Computed values

ordered Hf₀.₅Ti₀.₅N (No. 194) by r2SCAN → Hf 5d projected DOS at the Fermi level (states/eV per Hf atom) 0.034, Ti 3d projected DOS at the Fermi level (states/eV per Ti atom) 0.077, N 2p projected DOS at the Fermi level (states/eV per N atom) 0.010
CrCoRuGa (No. 216) by r2SCAN → Cr 3d projected DOS at the Fermi level (states/eV per Cr atom) 0.13, Co 3d projected DOS at the Fermi level (states/eV per Co atom) 0.080, Ru 4d projected DOS at the Fermi level (states/eV per Ru atom) 0.061, Ga 4s projected DOS at the Fermi level (states/eV per Ga atom) 0.004, Ga 4p projected DOS at the Fermi level (states/eV per Ga atom) 0.017